Computed values

Crystal, Space group, Case, Functional, Remark, (1+/0) charge transition level below the CBM [eV]
NbDyO4, No. 88, F substitutional on O, r2SCAN with HSE06 band edges, further charges may be stable; 4f levels left out, 1.16
ordered PbZr0.5Ti0.5O3, No. 160, Sb substitutional on Ti, DD-RSH-CAM, this method failed its lab check on such levels, 1.15